Calculated properties

According to r2SCAN meta-GGA, Sr₂Bi₂NiMnGe₂O₁₂ (Cc) has a calculated band gap of 0.5 eV.
According to r2SCAN meta-GGA, Ti₂Mn₃Ga (P6₃/mmc) (remark: the magnetic order is undecided) has a largest atomic moment of 2.94 μB, a magnetisation of 0.00 T and a size of the spin polarisation at Fermi level of 0.00 %.
At the DFT (PBEsol) level, Ti₅MoSn₂ (P4̄m2) shows a density of 6.98 g/cm³, an energy above competing phases of 54 meV/atom and a states at Fermi level of 1.75 per eV per atom.
According to r2SCAN meta-GGA, TaW2N5 (Pca21) has a formation energy of -0.7 eV per atom.